alpha-quartz germanium dioxide, oxygen divacancy (VO–VO), charge -1, spin 1/2, about C2 symmetry, nucleus: Ge with 3 O at 1.80 to 1.82 Å, 2.74 Å from the atom with the most spin, mean of 2 alike by DD-PBE0 on HSE06 geometries → quadrupole coupling eQVzz/h of ⁷³Ge 53.6 MHz, net spin on the atom (in its Voronoi cell) 0.207 electrons